Calculated properties

## Sn3Ge3N8 (space group R3), -1.6% biaxial strain in the (0001) plane
vdW-DF-cx results
calculated minimum direct energy gap: 0.969 eV

## ordered Mg0.75Zn0.25F2 (space group Cmmm, orthorhombic)
GGA-PBE results
calculated minimum direct energy gap: 6.141 eV

## ZrAl2BaO6 (space group R32, rhombohedral)
GGA-PBEsol results
calculated minimum direct energy gap: 3.143 eV

## Pt4SeS7, sheet
HSE06@PBE results
calculated minimum direct energy gap: 2.704 eV